When AsMnS in P2$_{1}$/c, no. 14 is calculated with r2SCAN, the PDOS(E$_{F}$) of manganese 3d orbitals per eV per atom of Mn is 0.28, the PDOS(E$_{F}$) of arsenic 4s orbitals per eV per atom of As is 0.012, the PDOS(E$_{F}$) of arsenic 4p orbitals per eV per atom of As is 0.46 and the PDOS(E$_{F}$) of sulfur 3p orbitals per eV per atom of S is 0.12.